When a (100) slab of cobalt antimonate (P42/mnm) (terminated by 3 O, with CoSb2 beneath, from the bulk band edges) is calculated with r2SCAN+U, the ionization energy is 7.90 eV. When a random alloy of Co0.25Fe0.75Si (P213) is calculated with r²SCAN, the mean nearest neighbour distances (Fe–Fe) is 2.71 Å, the mean nearest neighbour distances (Fe–Co) is 2.72 Å, the mean nearest neighbour distances (Fe–Si) is 2.38 Å, the mean nearest neighbour distances (Co–Co) is 2.70 Å and the mean nearest neighbour distances (Co–Si) is 2.37 Å. When the point defect Va_Se in TbErAg2Se4 (Cmm2) (site 4e, (x, y, z) = (0, 0.3, 0.28), μ limit with the lowest defect E_form) is calculated with r2SCAN with HSE06 band edges (remark: further charges may be stable), the formation energy with Fermi level at valence band top (charge +2) is 1.44 eV, the formation energy with Fermi level at valence band top (charge +1) is 2.49 eV and the formation energy with Fermi level at valence band top (charge 0) is 2.68 eV. We ran r2SCAN with HSE06 band edges on the point defect Hg_Cd in ordered Hg0.5Cd0.5O (R-3m) (chemical potentials set by the host's decomposition products) and found that its formation energy with Fermi level in mid gap is 0.64 eV. When a (01-12) slab of Mg2Ni3P (R-3m) (NiP-terminated, with Mg beneath) is calculated with r²SCAN, the work function is 4.27 eV. We ran r²SCAN on a (011) slab of Ag3SeF2 (Immm) (F-terminated, with Ag beneath) and found that its work function is 6.08 eV. We ran r2SCAN+U on the (011) surface of Ag2NiGaF7 (Imma) (ending in Ag (out of AgNi2Ga) over 3 F, from the bulk band edges) and found that its ionization energy is 6.49 eV. When a (11-22) slab of BaInGaF6 (P3m1) (terminated by a half-occupied layer of F, with InF beneath, from the bulk band edges) is calculated with r²SCAN, the electron affinity is 1.56 eV. When the point defect Li_Zn in Sr3ZnPdO6 (R-3c) is calculated with r2SCAN with HSE06 band edges (remark: further charges may be stable), the transition level above valence band (0/-1) is 0.73 eV and the transition level below conduction band (0/-1) is 3.10 eV. We ran HSE06 on a (112) slab of KPdPS4 (P42/mnm) (S-terminated, with a half-occupied layer of P and 2 S beneath, from the bulk band edges) and found that its electron affinity is 3.66 eV. We ran r²SCAN on a neutral Zr vacancy in Co2ZrAl (Fm-3m) (Zr-rich) and found that its unrelaxed formation energy is 4.85 eV and its change of net moment is 0.0 μB. When the (010) surface of Rb2Cu(H2P2O7)2·2H2O (P-1) (ending in half a plane of O over H, from the bulk band edges) is calculated with r²SCAN, the ionization energy is 6.62 eV.